compound & symmetry & functional & single-crystal elastic constant C46 [GPa] \\
\hline
HfTeSe4 & P2/m & r²SCAN+rVV10 & -5.5 \\